Simulation summary

| Formula | Case | Theory | Remark | Adsorption energy for molecular (undissociated) adsorption, negative if favorable [eV] |
|---|---|---|---|---|
| pristine Ru(0001) | tris(acetylacetonato)ruthenium adsorbed on a full inhibitor layer of butanethiol (bound by BuSH → C4H9S* + ½ H2; 5.7 per nm²), less one molecule per cell,, 1.57 nm² surface unit cell | optB88-vdW//r2SCAN+rVV10 | not checked against measurements | -1.34 |
| amorphous Si3N4 with 4.3 NH2 and 4.3 NH per nm² | bis(ethylcyclopentadienyl)ruthenium adsorbed on a full inhibitor layer of octylphosphonic acid (bound by OctPO3H2 + NH2* → PC8H18O3* + NH3; 4.3 per nm²), 1.16 nm² cell | HSE06-D3(BJ)//r2SCAN+rVV10 | not checked against measurements; one patch of a glass that a learned potential made; the slab has a lower form | -0.60 |
| amorphous SiO2 with 4.1 OH per nm² | tetrakis(dimethylamido)hafnium adsorbed on a full inhibitor layer of octylphosphonic acid (bound by OctPO3H2 + OH* → PC8H18O3* + H2O; 4.1 per nm²), 1.45 nm² cell | r2SCAN+rVV10 | not checked against measurements; one patch of a glass that a learned potential made; the slab has a lower form | -0.80 |
| m-HfO2(-111) with surface hydroxyls present as bridging OH (2.3 nm⁻²) and terminal OH (2.3 nm⁻²) | tetrakis(ethylmethylamido)hafnium adsorbed, 1.31 nm² surface unit cell | r2SCAN+rVV10 | not checked against measurements | -2.50 |
| Si(100)-(2×1), with one H on each dimer atom, carrying the product of Si-H* + Mo(NMe2)4 → Si-Mo(NMe2)3* + HNMe2 | H2 adsorbed, 1.18 nm² cell | rev-vdW-DF2//r2SCAN+rVV10 | not checked against measurements; the precursor's own reaction is doubtful | -0.26 |
| bare Rh(111) | MoOCl4 adsorbed, 0.99 nm² cell | rev-vdW-DF2//r2SCAN+rVV10 | this method missed its lab check on desorption; a lower, reacted state exists; its electronic state is in doubt; r2SCAN+rVV10's magnetism here may be an artefact | -3.27 |
| TiN (100), bare | dicarbonyl(cyclopentadienyl)(ethyl)ruthenium adsorbed on a full inhibitor layer of bis(dimethylamino)dimethylsilane (bound by SiMe2(NMe2)2 → SiC4H12N* + C2H6N*; 1.1 per nm²), less one molecule per cell,, 1.78 nm² surface unit cell | r2SCAN+rVV10 | not checked against measurements | -1.08 |
| non-crystalline RuO2 skin on Ru(0001) carrying 3.8 OH groups per nm² (native oxide of ruthenium, modelled) | (cyclopentadienyl)trimethoxohafnium adsorbed, 1.57 nm² surface unit cell | optB88-vdW//r2SCAN+rVV10 | not checked against measurements; includes a change of the surface's moments; includes a rearrangement of the surface; its electronic state is in doubt; one patch of a glass that a learned potential made | -2.33 |
| bare cubic TaN(100), distorted | HfCl4 adsorbed on a full inhibitor layer of pyridine (bound by pyridine → C5H4N* + ½ H2; 5.2 per nm²), 1.54 nm² cell | rev-vdW-DF2//r2SCAN+rVV10 | not checked against measurements; its electronic state is in doubt; the ideal slab's distortion is peculiar to this cell; the reference layer relaxed to a lower form | -0.34 |
| pristine W(110) | triisobutylaluminium adsorbed on a full inhibitor layer of butanethiol (bound by BuSH → C4H9S* + ½ H2; 6.1 per nm²), less one molecule per cell,, 1.48 nm² surface unit cell | r2SCAN+rVV10 | not checked against measurements; the reference layer relaxed to a lower form | -0.72 |
| bare Cu(111) | dicarbonyl(cyclopentadienyl)cobalt adsorbed on a full inhibitor layer of acetylacetone (enol) (bound by Hacac → C5H7O2* + ½ H2; 2.7 per nm²), less one molecule per cell,, 1.48 nm² cell | rev-vdW-DF2//r2SCAN+rVV10 | not checked against measurements; the inhibitors move aside, over an unknown barrier | -0.87 |
| bare TiSi2 (C54) (001) | bis(ethylbenzene)molybdenum adsorbed, 1.57 nm² surface unit cell | RPBE//r2SCAN+rVV10 | not checked against measurements; a structure isn't fully relaxed; the adsorbed molecule has a nearly broken bond; the slab has a lower form | 0.08 |
| pristine Mo(110) | Mo(CO)6 adsorbed on a full inhibitor layer of N,N-dimethylaniline (bound by PhNMe2 → C8H10N* + ½ H2; 2.0 per nm²), less one molecule per cell,, 1.54 nm² surface unit cell | optB88-vdW//r2SCAN+rVV10 | not checked against measurements; the adsorbed molecule has taken so much charge that it has all but reacted | -4.80 |
| hydroxylated m-ZrO2(-111), bridging OH coverage 4.5 nm⁻² | tris(acetylacetonato)ruthenium adsorbed, 1.33 nm² surface unit cell | HSE06-D3(BJ)//r2SCAN+rVV10 | not checked against measurements; a lower, reacted state exists | -1.64 |
| amorphous TiO2 with 4.1 OH/nm² | bis(acetylacetonato)dicarbonylruthenium adsorbed, 1.46 nm² surface unit cell | HSE06-D3(BJ)//r2SCAN+rVV10 | not checked against measurements; a lower, reacted state exists; one patch of a glass that a learned potential made | -1.46 |
| Al2O3 (amorphous, bare surface) | bis(cyclopentadienyl)ruthenium adsorbed, 1.11 nm² surface unit cell | r2SCAN+rVV10 | includes a rearrangement of the surface; one patch of a glass that a learned potential made | -1.21 |
| pristine Co(0001) | tricarbonyl(trimethylenemethane)ruthenium adsorbed on a full inhibitor layer of butanal (bound by butanal → C4H7O* + ½ H2; 6.1 per nm²), less one molecule per cell,, 1.47 nm² surface unit cell | rev-vdW-DF2//r2SCAN+rVV10 | not checked against measurements; the reference layer relaxed to a lower form | -0.32 |
| wurtzite CoO(0001) with 5.7 bridging OH per nm² (a model of cobalt's native oxide) | tetrakis(dimethylamido)hafnium adsorbed on a full inhibitor layer of bis(dimethylamino)dimethylsilane (bound by SiMe2(NMe2)2 + H* → SiC4H12N* + C2H7N; 2.8 per nm²), 1.40 nm² cell | HSE06-D3(BJ)//r2SCAN+rVV10 | not checked against measurements | -0.67 |
| amorphous MoO3 with 4.1 OH per nm² (a model of molybdenum's native oxide), carrying the product of O-H* + Ru(EtCp)(NC4H4) → O-Ru(EtCp)* + pyrrole | H2 adsorbed, 1.46 nm² surface unit cell | rev-vdW-DF2//r2SCAN+rVV10 | not checked against measurements; one patch of a glass that a learned potential made; the precursor's own reaction is doubtful | -0.10 |
| amorphous WO3 surface bearing 4.1 OH groups per square nanometer, a model of the native oxide on W metal | MoCl5 adsorbed on a full inhibitor layer of trimethoxy(propyl)silane (bound by Si(nPr)(OMe)3 + H* → SiC5H13O2* + CH4O; 2.0 per nm²), less one molecule per cell,, 1.46 nm² surface unit cell | rev-vdW-DF2//r2SCAN+rVV10 | not checked against measurements; one patch of a glass that a learned potential made | -0.85 |